Simulation summary

We ran r2SCAN with HSE06 band edges on cadmium-site dysprosium (Dy_Cd) in Cd2O3Zn (Imm2, no. 44) (growth conditions giving the lowest defect formation energy) (remark: further charges may be stable; Its formation energy is below zero at every Fermi level, so either the crystal takes up this defect in bulk, or a competing phase that would limit it isn't listed) and found that its formation energy with the Fermi level at midgap is -0.96 eV.
When interstitial Mn in diamond cubic Si (Fd-3m) is calculated with r2SCAN with HSE06 band edges, the ZPL (h⁺ capture at q = 0) is 0.75 eV, the relaxation energy E_rel (hole capture, initial charge 0) is 0.08 eV, the luminescence band maximum for radiative capture of a hole by the defect with charge 0 is 0.68 eV and the FWHM at 300 K of the luminescence from hole capture by a centre of charge 0 is 0.15 eV.
When the fluorine–vacancy pair moving on the oxygen sublattice in bixbyite scandium oxide (+3 charge state) is calculated with r²SCAN (remark: The guest and the vacancy have formal charges of one sign, so they may repel, and be kept together only by the definition), the three-dimensional migration energy is 1.09 eV and the highest solute-jump saddle-point energy Esp is 0.95 eV.
We ran r2SCAN+rVV10 on Ba2HoInSe5(010) surface (Cmc21, no. 36) (Se-terminated, with InSe beneath) (remark: 4f levels left out) and found that its calculated Eg,surf is 0.97 eV.
We ran r2SCAN+rVV10 with HSE06 band edges on oxygen-site nitrogen (N_O) in beta-vanadium pentoxide (2e (0.44, 0.25, 0.32), μi from equilibrium with the host's decomposition phases) (remark: further charges may be stable) and found that its formation energy with the Fermi level at midgap is 3.88 eV.
We ran r²SCAN on the (10-12) surface of YbAl2Ge2 (P-3m1) (ending in Ge over Al) and found that its workfunction is 4.28 eV.
When AgBi3O6(110) surface (P2/m, no. 10) (O-terminated, with O and O beneath) is calculated with r²SCAN, the calculated Eg,surf is 0.43 eV.
We ran PBE0 on the niobium-oxygen pair (Nb_Zr–O_i) in monoclinic zirconia (remark: Nb_Zr–O_i(-3) is lower with its parts further apart; the host may rearrange around Nb_Zr–O_i(-3)) and found that its binding energy of the complex (positive if bound) for Nb_Zr^-1 + O_i^-2 → (Nb_Zr–O_i)^-3 is -0.45 eV.
When the cesium self-interstitial (Cs_i) in Cs3LiO16Ti7 (P1, no. 1) is calculated with HSE06 (remark: further charges may be stable), the (+1/0) thermodynamic transition level above the valence band edge is 3.81 eV and the (+1/0) thermodynamic transition level below the conduction band edge is 0.75 eV.
When oxygen-site chlorine (Cl_O) in sillimanite (Al2O5Si) (Wyckoff position 4c at (0.0, 0.25, 0.52), growth conditions giving the defect its lowest formation energy) is calculated with r2SCAN with HSE06 band edges, the formation energy with the Fermi level at midgap is 0.49 eV.
When Bi3O7Sb (P-1, no. 2) is calculated with r2SCAN with HSE06 band edges, the p-type doping limit above the VBM is 0.93 eV.
We ran r2SCAN with HSE06 band edges on W on Ti's site in tetragonal BaTiO3 (P4mm) (remark: further charges may be stable; By its imaginary polar vibration the perfect crystal would distort at 0 K, and these numbers are for the undistorted form) and found that its ZPL (h⁺ capture at q = +1) is 3.08 eV, its relaxation energy E_rel (hole capture, initial charge +1) is 0.53 eV, its mean phonon energy Eph for capture of a hole by the +1 charge state is 77 meV, its lower-bound estimate of the Huang–Rhys parameter S for hole trapping in charge state +1 is 6.9, its classical hole capture barrier from the configuration coordinate diagram (initial charge +1) is 3.03 eV and its luminescence band maximum for radiative capture of a hole by the defect with charge +1 is 2.54 eV.
When aluminum-site chromium (Cr_Al) in alpha-alumina is calculated with HSE06 (remark: further charges may be stable), the (-1/-2) thermodynamic transition level above the valence band edge is 7.81 eV and the (-1/-2) thermodynamic transition level below the conduction band edge is 0.28 eV.
We ran r2SCAN+rVV10 with HSE06 band edges on sulfur-site chlorine (Cl_S) in 2H-tungsten disulfide (P63/mmc, no. 194) (growth conditions giving the lowest defect formation energy) and found that its E_form at the VBM (q = +1) is 0.47 eV, its E_form at the VBM (q = 0) is 1.59 eV and its E_form at the VBM (q = -1) is 3.11 eV.
When C on P's site in BaMg2P2 (P-3m1) is calculated with r2SCAN+rVV10 with HSE06 band edges, the FWHM at 300 K of the luminescence from electron capture by a centre of charge 0 is 0.34 eV.
We ran r²SCAN on the (110) surface of Np2Co2In (P4/mbm) (ending in Np over 2 In and, on the other side, ending in Co over Np2Co2) and found that its mean surface energy γ is 1.37 J/m2 and its directionally averaged mean tensile surface stress f is -0.2 N/m.